Simulation summary

(101) surface of α-cristobalite SiO2 with 4.9 Q³ silanols/nm², band of the O-H stretch of hydrogen-bonded OH bonded to Si (2 modes per cell) at the reacting site after the step Hf-O-H* + SiH(NMe2)3 → Hf-O-SiH(NMe2)2* + HNMe2 (earlier: HfCl4 binds at O-H and loses Cl as HCl, then H2O replaces the grafted group's Cl with OH, releasing HCl (three times)), 1.6 nm² surface cell by PBEsol (remark: the product may have lower forms) → mean internuclear distance r of the bonds taking part in the stretch 1.011 angstrom